DFT results

* cubic PrCr2Al20 in Fd-3m, cubic: r2SCAN (remark: 4f levels left out) calculated band-gap energy 0.00 eV
* orthorhombic Ca3CuZn2 in Pnma, orthorhombic: r2SCAN calculated band-gap energy 0.00 eV
* monoclinic Sc2Ru2Si2C in C2/m, monoclinic: r2SCAN calculated band-gap energy 0.00 eV
* cubic MnPa6Br15 in Im-3m, cubic: HSE06 calculated band-gap energy 0.26 eV